DFT results

We ran RPBE//rev-vdW-DF2 on Co(CO)* on Al/Co-terminated CoAl(110) (remark: the same calculation in rev-vdW-DF2 missed its lab check) and found that its ΔE$_{form}$ (ref. Co(s), CH$_4$(g), H$_2$O(g), H$_2$(g)) is 2.11 eV. When substitutional N on the O site in amorphous In-Ga-O (In:Ga = 1:5) (O site originally coordinated by two Ga (1.87, 1.89 Å) and one In (2.13 Å), Fermi level at the CBM, referenced to ½N$_2$ and ½O$_2$) is calculated with HISS (remark: a learned potential made the glass; not checked against measurements, and a related check on crystals missed; a single hole may be bound too weakly; one site in one model), the formation energy at charge 0 is 4.65 eV. When an O vacancy holding two H in amorphous InGaZnO$_4$ (average over sites, Fermi energy at the conduction band bottom, with respect to ½O$_2$ and ½H$_2$) is calculated with DD-PBE0 (remark: a learned potential made the glass; not checked against measurements; some of its traps are shallow in r2SCAN, and may ionise in a larger cell), the formation energy at charge 0 is 3.82 eV. We ran r2SCAN+rVV10//rev-vdW-DF2 on RhCl/Rh(211) (remark: the same calculation in rev-vdW-DF2 missed its lab check; the slab's lower magnetic state isn't used) and found that its formation energy relative to Rh(s), HCl(g) and H$_2$(g) is -1.38 eV. We ran RPBE//rev-vdW-DF2 on surface-bound CHNH on silicon-terminated Mo$_5$Si$_3$(110) (remark: the same calculation in rev-vdW-DF2 missed its lab check) and found that its formation energy taking CH$_4$(g), NH$_3$(g) and H$_2$(g) as reference states is 1.72 eV. We ran optB88-vdW//rev-vdW-DF2 on Al(N(CH$_3$)$_2$)2(ads) on RhAl(110) terminated by a mixed Al/Rh layer (remark: the same calculation in rev-vdW-DF2 missed its lab check) and found that its ΔE$_{form}$ (ref. Al(s), CH$_4$(g), NH$_3$(g), H$_2$(g)) is 0.57 eV. We ran rev-vdW-DF2 on SiH$_2$OCH(CH$_3$)$_2$/C54-TiSi$_2$(111) (Si-terminated) (remark: this method missed its lab check) and found that its formation energy ΔE$_f$ with respect to gaseous CH$_4$, H$_2$O, SiH$_4$ and H$_2$ is 0.47 eV. We ran RPBE on r2SCAN geometries on a neutral Al vacancy (VAl) in AlCTa$_2$ (P6$_3$/mmc) (remark: not checked against measurements) and found that its E$_f$ (bulk Al reference) is 2.71 eV. When N(CH$_3$)$_2$* on Si/Ti-terminated Ti$_5$Si$_3$(0001) is calculated with r2SCAN+rVV10//rev-vdW-DF2 (remark: the same calculation in rev-vdW-DF2 missed its lab check; run without spin, with rev-vdW-DF2's change with spin added; the program warned about an electronic state), the formation energy taking CH$_4$(g), NH$_3$(g) and H$_2$(g) as reference states is 0.30 eV. We ran optB88-vdW//rev-vdW-DF2 on MoH(CO)/Mo(110) (remark: the same calculation in rev-vdW-DF2 missed its lab check) and found that its ΔE$_{form}$ (ref. Mo(s), CH$_4$(g), H$_2$O(g), H$_2$(g)) is 0.76 eV. We ran RPBE//rev-vdW-DF2 on ring-C6 adsorbed on Si-terminated TaSi2(10-12) (ring-C6: a ring of bare carbon atoms) (remark: the same calculation in rev-vdW-DF2 missed its lab check; the surface itself rearranges) and found that its formation energy w.r.t. CH$_4$(g) + H$_2$(g) is 11.76 eV. We ran DD-PBE0 on interstitial O in amorphous In-Ga oxide (In:Ga = 2:1) (at a site where it rests at charge 0 as a peroxide ion, with O bonded to In at 2.10 Å, In at 2.12 Å, and O bonded to In at 2.27 Å, In at 2.33 Å, Fermi level at the conduction band minimum, against ½O2) (remark: a learned potential made the glass; not checked against measurements, and a related check on crystals missed; a single hole may be bound too weakly; one site in one model) and found that its formation energy at charge -1 is 0.59 eV.